Calculated properties

Ag2BiGaSe4 (P1), Cm configuration
functional: DFT (r2SCAN)
volume per atom: 22.7 Å3/atom

ZrTe2 (R-3m)
functional: rev-vdW-DF2
D(E) averaged from about 0.2 eV below to about 0.2 eV above E_F: 0.332 states/eV per atom

Bi2Ir2O7 pyrochlore
functional: MS1
D(E) averaged from about 0.4 eV below to about 0.4 eV above E_F: 0.337 states/eV per atom

TaNbInSi (P-3m1)
functional: DFT (r2SCAN)
compression modulus: 128 GPa

ordered Sb2S0.5Se0.5Te2, freestanding sheet, -1% uniaxial strain along the shortest lattice vector
functional: DFT (r2SCAN)
directionally averaged hole effective mass (harmonic mean): 0.290 m₀
E(ε) − E(0): 0.573 meV atom⁻¹
uniaxial stress (tension positive): -0.598 N/m

Ga6PAs5 (C2), +3% [100] uniaxial strain
functional: SevenNet-0 (machine-learned potential)
E(ε) − E(0): 4.463 meV atom⁻¹
uniaxial stress (+ tensile, − compressive): 2.076 GPa

TlIBr6 (P-1)
functional: MGGAC
computed direct band gap: 2.372 eV

BaPdBi2 (Cmcm), on the lattice of BaPdSb2
functional: hybrid DFT (HSE06)
computed E_g: 0.00 eV

Pt2NiCu2Al5 (Cm)
functional: DFT (PBEsol)
heat of formation: -0.62 eV per atom

LiGeP (R3m)
functional: TPSS
computed E_g: 0.34 eV

HfZrNi2Au (Cmmm)
functional: DFT (r2SCAN)
longest Hf bond length in the first coordination shell: 2.657 angstrom

CuBSSe (Cc)
functional: DFT (r2SCAN)
volume per atom: 15.4 Å3/atom

ordered HfSn0.5Ge0.5O4 (I-4m2), applied [110]–[001] shear of +0.75%
functional: DFT (r2SCAN)
remark: doubtful
directionally averaged hole effective mass (harmonic mean): 1.556 m₀

Sn3Se4 (C2/m), (001) in-plane biaxial strain of -3%, no out-of-plane cell relaxation
functional: DFT (r2SCAN)
⟨d_NN⟩: 2.771 angstrom
shortest Se–neighbor distance in the first coordination shell: 2.745 angstrom
longest Se bond length in the first coordination shell: 2.990 angstrom

fcc Ag
functional: DFT (r2SCAN)
D(E) averaged from about 0.2 eV below to about 0.2 eV above E_F: 0.257 states/eV per atom
average band velocity magnitude at E_F: 14.73 10⁵ m/s

Cd2SnSe3S (Cc)
functional: DFT (PBEsol)
heat of formation: -0.39 eV per atom

Nb3Ru4Sn (R-3m)
functional: vdW-DF3-opt2
heat of formation: -0.20 eV per atom

MgRhCo2C (P4/mmm), +0.75% biaxial strain parallel to (001)
functional: DFT (r2SCAN)
D(E) averaged from about 0.2 eV below to about 0.2 eV above E_F: 0.492 states/eV per atom
near-E_F spin polarization: -2.73 %
largest local spin magnetic moment μ_spin: 1.310 μB

CsBe4P3 (P4/mmm)
functional: DFT (r2SCAN)
length of lattice vector a: 3.681 angstrom
c-axis lattice parameter: 10.12 angstrom
mass density: 3.173 g/cm^3
⟨d_NN⟩: 2.364 angstrom

CuSiO3 (Pmma), -0.8% biaxial strain parallel to (001)
functional: r²SCAN+D3(BJ)
remark: not the ground state; doubtful
electron effective mass: 2.35 m₀

AuS2Br (C2221)
functional: PET-OMat-S+D3(BJ) (machine-learned potential)
volume per atom: 25.9 Å3/atom

Sr2BiSbO4BrCl (Pm), at p = 4 GPa
functional: hybrid DFT (HSE06)
computed direct band gap: 4.910 eV

Sr6AlGaO2 (P4/mmm), P4/mmm order with 33% unlike pairs
functional: HISS
D(E) averaged from about 0.4 eV below to about 0.4 eV above E_F: 0.572 states/eV per atom

monoclinic Ga2S3, +3.6% biaxial strain parallel to (001)
functional: DFT (r2SCAN)
remark: doubtful: two programs disagree under PBEsol
directionally averaged hole effective mass (harmonic mean): 1.356 m₀
E(ε) − E(0): 10.45 meV atom⁻¹

ordered Sr0.5Ca0.5Y2O4 (Amm2), +1.2% biaxial strain parallel to (001)
functional: PET-OMAD-S (machine-learned potential)
E(ε) − E(0): 2.754 meV atom⁻¹
mean in-plane stress σ_∥ (positive = tensile): 2.574 GPa

ordered Rb2Zr0.5Ti0.5Bi2 (I222)
functional: PBEsol+DMFT
largest paramagnetic-state d-shell local moment at long times: 0.208 μB
maximum instantaneous local moment of a d shell: 1.611 μB

LuCrO4 (I41/amd), spins alternating (001) planes
functional: DFT (r2SCAN)
D(E) averaged from about 0.4 eV below to about 0.4 eV above E_F: 0.361 states/eV per atom
largest local spin magnetic moment μ_spin: 0.973 μB
energy referenced to the state obtained from a ferromagnetic (FM) initial guess: 34.14 meV per Cr atom

InTe (Fm-3m), at 1.5 GPa
functional: DFT (PBEsol)
D(E) averaged from about 0.2 eV below to about 0.2 eV above E_F: 0.426 states/eV per atom
average band velocity magnitude at E_F: 10.88 10⁵ m/s

ordered NbNiGe0.5Si0.5 (Pmc2_1)
functional: PET-OMat-S (machine-learned potential)
compression modulus: 194 GPa

HgScAu (P-62m)
functional: MACE-MPA-0 (machine-learned potential)
elastic constant C44: 24.97 GPa
Poisson's ratio (Hill): 0.374
polycrystalline longitudinal sound velocity: 2.968 km s⁻¹
transverse elastic wave velocity in the polycrystal: 1.333 km s⁻¹
Debye temperature Θ_D from the average sound velocity: 163.2 K

Cr2NbWN4 (P3m1), +0.8% biaxial strain parallel to (0001)
functional: DFT (r2SCAN)
D(E) averaged from about 0.2 eV below to about 0.2 eV above E_F: 0.377 states/eV per atom
mean in-plane stress σ_∥ (positive = tensile): 4.044 GPa

PdNi3B2 (Fmm2), +1% [100] uniaxial strain
functional: BEEF-vdW
D(E) averaged from about 0.2 eV below to about 0.2 eV above E_F: 0.584 states/eV per atom
E(ε) − E(0): 0.605 meV atom⁻¹
uniaxial stress (+ tensile, − compressive): 2.164 GPa